Computed values

Sn-for-Si substitution at the (110) twin boundary of MnP-structure NiSi, 2.94 solute atoms per nm² by DFT-r2SCAN -> shortest Sn-Ni distance 2.46 Å, shortest Sn-Si distance 2.76 Å, Bader charge of the Sn solute 0.55 e, expansion normal to the boundary, relative to the clean one 0.21 Å